## In2GaAl5N8 (indium gallium aluminum nitride) in Cm, neutral N monovacancy (site 8 of 8), 32-atom supercell, elemental reference states
PBEsol results
formation energy: 4.36 eV

## Ti-Ta-Nb-Co compound Ti2TaNbCo12 in P4/mmm, neutral Nb antisite on the Ti site, 32-atom supercell, elemental reference states
r2SCAN results
remark: doubtful: the cells may be in different spin or electronic states, so their differences needn't come from the stated change
formation energy: 0.34 eV

## Lu2O2Se in P63/mmc, neutral Se vacancy, 30-atom cell, from the pure elements
r2SCAN results
formation energy: 4.75 eV

## Nb2Mo3Si10 in Fmmm, neutral Si-on-Mo antisite (site 1 of 2), 45-atom cell, from the pure elements
r2SCAN+SOC results
remark: doubtful: it includes the strain energy of another functional's geometry
formation energy: 4.31 eV

## Ca-Cu-Ga compound CaCu2Ga3 in P6/mmm, neutral Cu monovacancy, 36-atom supercell, elemental reference states
r2SCAN results
formation energy: 0.48 eV

## BaAgInP2 (barium silver indium phosphide) in C2/m, neutral P monovacancy (3-fold site), 30-atom supercell, elemental reference states
MACE-MPA-0+D3(BJ) (machine-learned potential) results
formation energy: 1.32 eV

## LaMnSi (lanthanum manganese silicide) in P4/nmm, neutral La monovacancy, 24-atom supercell, elemental reference states
PBEsol results
formation energy: 3.10 eV

## AuCoO2 (gold cobalt oxide) in R-3m, neutral O monovacancy, 28-atom supercell, elemental reference states
HSE06 results
remark: doubtful: it includes the strain energy of another functional's geometry
formation energy: 3.11 eV

## Li2In2SiS6 in Cc, neutral In monovacancy (site 2 of 2), 44-atom supercell, elemental reference states
HSE06 results
formation energy: 4.47 eV

## Y8S7 in I4/mmm, neutral Y vacancy (site 3 of 3), 30-atom cell, S-rich
SevenNet-l3i5 (machine-learned potential) results
formation energy: -1.77 eV

## La-Au-Zn compound LaAu7Zn5 in C2, neutral Au monovacancy (next to 6 Au, 2 La and 4 Zn), 26-atom supercell, elemental reference states
PBEsol results
formation energy: 0.91 eV

## Rh-Pt-Sn compound Rh2PtSn in P4/mmm, neutral Sn monovacancy, 32-atom supercell, elemental reference states
r2SCAN results
formation energy: 3.48 eV

## NaAlP2Se6, neutral Na vacancy in a sheet, 40-atom cell, from the pure elements
PBEsol results
formation energy: 3.13 eV

## Mn3Fe3Ge2 in P-6m2, neutral Mn-on-Fe antisite, 24-atom cell, from the pure elements
PBEsol results
formation energy: -0.02 eV

## Ti-Ru-Al compound Ti5Ru8Al3 in P2/m, neutral Ti monovacancy (next to 1 Al, 8 Ru and 5 Ti), 32-atom supercell, elemental reference states
SG4 results
remark: doubtful: it includes the strain energy of another functional's geometry
formation energy: 5.32 eV

## Ta-W-Al compound Ta2WAl in P4/mmm, neutral Ta antisite on the Al site, 32-atom supercell, elemental reference states
PBEsol results
formation energy: 0.44 eV

## NbIrNi4 in F-43m, neutral Nb-on-Ir antisite, 24-atom cell, from the pure elements
PBEsol results
formation energy: -0.09 eV

## Sr-Cu-Sn compound Sr3CuSn3 in P-1, neutral Sn monovacancy (next to 3 Cu), 28-atom supercell, elemental reference states
PBEsol results
formation energy: 1.75 eV

## Sr-Ca-Rh compound Sr3CaRh8 in Cm, neutral Sr monovacancy (next to 3 Ca, 12 Rh and 1 Sr), 36-atom supercell, elemental reference states
r2SCAN results
formation energy: 2.98 eV

## Ti2CGe MAX phase, neutral C monovacancy, 32-atom supercell, elemental reference states
r2SCAN results
remark: doubtful
formation energy: 3.25 eV

## Ti7TaC4 (titanium tantalum carbide) in R3m, neutral N in an interstitial position, 24-atom supercell, elemental reference states
r2SCAN results
formation energy: -4.26 eV

## HfZr3Ti4N4 in Pm, neutral Zr interstitial, 24-atom cell, from the pure elements
HSE06 results
remark: doubtful: it includes the strain energy of another functional's geometry
formation energy: 4.91 eV

## Rh-In compound Rh7In in Fm-3m, neutral Rh monovacancy (next to 2 In and 10 Rh), supercell size: 32 atoms, chemical potential limit: In-rich
PBEsol results
formation energy: 1.71 eV

## Zr-Ir-Rh-Al compound Zr3Ir2RhAl3 in P31m, neutral Al antisite on the Zr site, 27-atom supercell, elemental reference states
PET-OMAD-S (machine-learned potential) results
formation energy: 1.01 eV